DFT results

Al<sub>7</sub>BN<sub>8</sub> (Cm, monoclinic), substitutional yttrium on the boron site, ordered alloy / HSE (remark: this charge state isn't settled) / distance from the Y atom to its nearest neighbour, N (charge 0): 2.19 Å / displacement of the Y atom from the lattice site (charge 0): 0.19 Å / distance from the Y atom to its nearest neighbour, N (charge -2): 2.17 Å / displacement of the Y atom from the lattice site (charge -2): 0.17 Å